[DD-r2SCANH] Mg6TiO8 [Fm-3m]: offset of the lowest direct gap above the band gap computed with DD-r²SCANH = 0.03 eV
[r2SCAN+rVV10, for its lowest face] ordered CuTe0.25S0.75 [Pmn21, #31]: surface energy = 0.56 J/m^2, work function Φ = 5.75 eV
[r²SCAN] Ca2MoO5 [C2]: r2SCAN electronic dielectric constant = 3.54
[r²SCAN] ordered Ta0.25Nb0.75C [Cmmm, #65], isolated S impurity: enthalpy of dissolution per S atom = 0.73 eV, solution enthalpy ΔH_sol of S at the solid solubility limit = 2.11 eV, S solute misfit volume ΔV = 10.5 Å^3